Calculated properties

* O1-NiO2 in P-3m1, +1.6% [1-100] uniaxial strain: LDA (remark: doubtful: it relaxed to a cell whose proportions differ from the given one's by over 8%) volume 9.3 Å³ per atom
* Ba3P2O2Te6 in P-3m1: PBEsol volume 32.7 Å³ per atom
* Cd5HgZn2Te8 in P3m1: Stillinger-Weber (force field) volume 32.4 Å³ per atom
* HfFe5 in F-43m, at a pressure of 2.5 GPa: r2SCAN volume 13.1 Å³ per atom